non-polar Pbcn phase of HfO2 with 6.25% of the cations replaced by Ce, epitaxial constraint: polar phase (001), biaxial strain -1%, orientation of lowest energy for this phase, 1 SQS, Hf30Ce2O64 / DFT-PBEsol (remark: not checked against measurements) / ΔE relative to the polar Pca2_1 film 55.8 meV per formula unit
tetragonal (P42/nmc) Hf0.5Zr0.5O2 with La on 6.25% of the cation sites and compensating vacancies on 1.56% of the O sites, clamped to the polar phase's (111) plane at +2% biaxial strain, in its own lowest orientation, one quasi-random Hf15Zr15La2O63 cell / DFT-PBEsol (remark: the same calculation in r2SCAN+rVV10 missed its lab check; the tetragonal cell is distorted, and is tetragonal only on average) / ΔE relative to the polar Pca2_1 film 3.0 meV per formula unit
vacancy-compensated Gd-doped Pca2₁ ZrO2, Gd on 6.25% of cation sites and vacancies on 1.56% of O sites, epitaxial constraint: polar phase (001), biaxial strain -2%, orientation of lowest energy for this phase, 1 SQS, Zr30Gd2O63 / r²SCAN+rVV10 (remark: not checked against measurements) / ΔE relative to the polar Pca2_1 film -25.3 meV per formula unit
calcium-doped ZrO2, monoclinic P21/c polymorph, 3.12% cation-site substitution, 1.56% of O sites vacant as compensation, epitaxial constraint: polar phase (001), biaxial strain -3%, orientation of lowest energy for this phase, 1 SQS, Zr31CaO63 / DFT-PBEsol (remark: not checked against measurements) / ΔE relative to the polar Pca2_1 film -32.0 meV per formula unit
polar orthorhombic (Pca21) ZrO2 with Y on 6.25% of the cation sites and compensating vacancies on 1.56% of the O sites, clamped to the polar phase's (111) plane at -2% biaxial strain, in its own lowest orientation, one quasi-random Zr30Y2O63 cell / r²SCAN+rVV10 (remark: not checked against measurements) / ΔE relative to the polar Pca2_1 film -0.6 meV per formula unit
P42/nmc-phase HfO2 (tetragonal), -1% biaxial strain relative to the polar phase's (101) plane, lowest-energy orientation for this phase / DFT (LDA) (remark: the same calculation in r2SCAN+rVV10 missed its lab check) / ΔE relative to the polar Pca2_1 film 71.4 meV per formula unit
monoclinic (P21/c) Hf0.5Zr0.5O2 with Ca on 3.12% of the cation sites and compensating vacancies on 1.56% of the O sites, clamped to the polar phase's (111) plane at +3% biaxial strain, in its own lowest orientation, one quasi-random Zr16Hf15CaO63 cell / r²SCAN+rVV10 (remark: not checked against measurements) / ΔE relative to the polar Pca2_1 film -41.5 meV per formula unit
polar orthorhombic (Pca21) ZrO2 with Sc on 6.25% of the cation sites and compensating vacancies on 1.56% of the O sites, clamped to the polar phase's (111) plane at +1% biaxial strain, in its own lowest orientation, one quasi-random Zr30Sc2O63 cell / DFT (r2SCAN) (remark: not checked against measurements) / ΔE relative to the polar Pca2_1 film 0.0 meV per formula unit